platinum germanide Pt4Ge3 in I-43d, no. 220 / r²SCAN / formation energy -0.30 eV per atom
LaO in P-3m1 / r2SCAN+rVV10 / volume 18.5 Å³ per atom
anti-NiAs-type rhodium monoboride, (10-11) slab / r2SCAN+rVV10 / surface energy 2.39 J/m²
Sc9Mg3B12F2 in P31m, no. 157 / r²SCAN / shear modulus 71 GPa / Young's modulus 177 GPa
CdSi12O24 in Cm, no. 8 / r²SCAN / formation energy -2.90 eV per atom
Y2Hf2N3F2 in R-3m, no. 166 / r²SCAN / magnetic moment 0.00 μB per atom
NbMnCo2 in Fm-3m, (211) surface / r²SCAN / work function 4.04 eV
Sr-La-Pd compound Sr4La3Pd17 in P-43m, no. 215 / r²SCAN / magnetic moment 0.00 μB per atom